Computed values

non-polar orthorhombic HfO2 (space group Pbcn), at zero stress by r2SCAN+rVV10 -> mean Bader charge of Hf 2.74 e, mean Bader charge of O -1.37 e